gaseous SiH3(Me-amd), name: (N,N'-dimethylacetamidinato)silane; ωB97M-V without VV10//ωB97X-D3(BJ); permanent dipole moment 3.09 D
isolated neutral O–Rh atom pair, lowest electronic state found, positive when Rh carries the partial positive charge; scalar-relativistic r2SCAN; dipole moment with the atoms 0.45 Å apart -0.45 D; dipole moment with the atoms 0.5 Å apart -1.16 D; dipole moment with the atoms 0.6 Å apart -3.15 D; dipole moment with the atoms 0.7 Å apart -3.38 D; dipole moment with the atoms 0.8 Å apart -3.59 D; dipole moment with the atoms 0.9 Å apart -3.61 D
isolated neutral Na–Al atom pair, lowest electronic state found, positive when Al carries the partial positive charge; scalar-relativistic r2SCAN; dipole moment with the atoms 0.1 Å apart -0.35 D; dipole moment with the atoms 0.125 Å apart -0.69 D; dipole moment with the atoms 0.15 Å apart -0.90 D; dipole moment with the atoms 0.2 Å apart -1.20 D; dipole moment with the atoms 0.25 Å apart -1.46 D; dipole moment with the atoms 0.3 Å apart -1.70 D
gaseous TiF3; PBE0-D3(BJ); total dipole moment 0.00 D; highest occupied molecular orbital energy -7.24 eV; calculated HOMO-LUMO gap (E_LUMO − E_HOMO) 4.79 eV; zero-point correction 15.9 kJ/mol; Sm° (T = 298 K) 301 J/(mol K)
gaseous RuOI, name: iodooxoruthenium; ωB97M-V without VV10//ωB97X-D3(BJ) (remark: a ground state's spin is unsure); permanent dipole moment 2.79 D
gaseous BH2F; PBE0-D3(BJ); dipole moment μ 0.75 D; highest occupied molecular orbital (HOMO) energy -9.34 eV; calculated frontier orbital energy gap 8.09 eV; ZPE correction to the electronic energy 59.1 kJ/mol; standard-state entropy at 298 K 223 J/(mol K); harmonic frequency of the strongest IR band 1358 1/cm
isolated neutral Ca–Cr atom pair, lowest electronic state found, positive when Cr carries the partial positive charge; scalar-relativistic r2SCAN; dipole moment with the atoms 1.8 Å apart -3.82 D; dipole moment with the atoms 2 Å apart -2.92 D; dipole moment with the atoms 2.2 Å apart -0.13 D; dipole moment with the atoms 2.4 Å apart -0.08 D; dipole moment with the atoms 2.6 Å apart -0.10 D
isolated neutral In–Sn atom pair, lowest electronic state found, positive when Sn carries the partial positive charge; scalar-relativistic r2SCAN; dipole moment with the atoms 1.4 Å apart -0.20 D; dipole moment with the atoms 1.5 Å apart -0.35 D; dipole moment with the atoms 1.6 Å apart -0.49 D; dipole moment with the atoms 1.8 Å apart -0.74 D; dipole moment with the atoms 2 Å apart -0.97 D; dipole moment with the atoms 2.2 Å apart -0.33 D
gaseous Zn(acac)2(NMe3), acac: acetylacetonato; PBE0-D3(BJ); dipole moment μ 2.51 D; highest occupied molecular orbital (HOMO) energy -6.15 eV; calculated frontier orbital energy gap 5.34 eV; ZPE correction to the electronic energy 913.9 kJ/mol; standard-state entropy at 298 K 698 J/(mol K); harmonic frequency of the strongest IR band 1660 1/cm
gaseous RhCp(PF3), name: (cyclopentadienyl)(trifluorophosphine)rhodium; ωB97M-V without VV10//ωB97X-D3(BJ) (remark: a ground state's spin is unsure); permanent dipole moment 2.68 D
gaseous VOBr3, name: tribromooxovanadium; ωB97M-V without VV10//ωB97X-D3(BJ); permanent dipole moment 0.61 D
gaseous W(OB(OSiH3)2)Cl4; ωB97X-D3(BJ); total dipole moment 3.14 D
gaseous Ti(NMe2)3(OEt); PBE0-D3(BJ); dipole moment μ 0.49 D; highest occupied molecular orbital (HOMO) energy -5.88 eV; calculated frontier orbital energy gap 5.50 eV; ZPE correction to the electronic energy 826.3 kJ/mol; standard-state entropy at 298 K 615 J/(mol K); harmonic frequency of the strongest IR band 2968 1/cm
isolated neutral H–Ir atom pair, lowest electronic state found, positive when Ir carries the partial positive charge; scalar-relativistic r2SCAN; dipole moment with the atoms 0.3 Å apart 0.07 D; dipole moment with the atoms 0.35 Å apart 0.12 D; dipole moment with the atoms 0.4 Å apart 0.15 D; dipole moment with the atoms 0.45 Å apart 0.17 D; dipole moment with the atoms 0.5 Å apart 0.19 D; dipole moment with the atoms 0.6 Å apart 0.44 D
gaseous Mn(C5H4tBu)2, from the crystal with space group P21/c, 2 formula units per primitive cell; rev-vdW-DF2; permanent dipole moment 0.50 D; average Mn-C bond distance 2.109 Å
gaseous Nb(NtBu)Br2, name: dibromo(tert-butylimido)niobium; ωB97M-V without VV10//ωB97X-D3(BJ); permanent dipole moment 2.56 D
gaseous TiCl3(Me-amd), Me-amd: N,N'-dimethylacetamidinato; PBE0-D3(BJ); dipole moment μ 6.85 D; highest occupied molecular orbital (HOMO) energy -7.05 eV; calculated frontier orbital energy gap 4.29 eV; ZPE correction to the electronic energy 356.2 kJ/mol; standard-state entropy at 298 K 521 J/(mol K); harmonic frequency of the strongest IR band 1614 1/cm
gaseous InMe(NEt2), name: (diethylamido)(methyl)indium; ωB97M-V without VV10//ωB97X-D3(BJ); permanent dipole moment 0.19 D
isolated neutral K–Xe atom pair, lowest electronic state found, positive when Xe carries the partial positive charge; scalar-relativistic r2SCAN; dipole moment with the atoms 0.6 Å apart -3.22 D; dipole moment with the atoms 0.7 Å apart -1.18 D; dipole moment with the atoms 0.8 Å apart -1.27 D; dipole moment with the atoms 0.9 Å apart -1.36 D; dipole moment with the atoms 1 Å apart -1.27 D; dipole moment with the atoms 1.1 Å apart 0.57 D
an isolated pair of neutral V and Ir atoms, lowest electronic state found, positive if the Ir end is positive; scalar-relativistic r2SCAN; dipole moment with the atoms 0.3 Å apart -0.01 D; dipole moment with the atoms 0.35 Å apart 0.56 D; dipole moment with the atoms 0.4 Å apart -1.57 D; dipole moment with the atoms 0.45 Å apart 1.47 D; dipole moment with the atoms 0.5 Å apart -1.36 D; dipole moment with the atoms 0.6 Å apart -0.82 D
gaseous WCl3(OH), name: trichloro(hydroxo)tungsten; ωB97M-V without VV10//ωB97X-D3(BJ); permanent dipole moment 1.94 D
gaseous SbEt2; PBE0-D3(BJ); dipole moment μ 1.04 D; highest occupied molecular orbital (HOMO) energy -5.53 eV; calculated frontier orbital energy gap 3.14 eV; ZPE correction to the electronic energy 340.7 kJ/mol; standard-state entropy at 298 K 378 J/(mol K); harmonic frequency of the strongest IR band 3034 1/cm
gaseous Ag(CNMe), name: (methyl isocyanide)silver; ωB97M-V without VV10//ωB97X-D3(BJ); permanent dipole moment 6.73 D
gaseous BiEt3; PBE0-D3(BJ); dipole moment μ 0.21 D; highest occupied molecular orbital (HOMO) energy -6.27 eV; calculated frontier orbital energy gap 6.09 eV; ZPE correction to the electronic energy 510.7 kJ/mol; standard-state entropy at 298 K 449 J/(mol K); harmonic frequency of the strongest IR band 3029 1/cm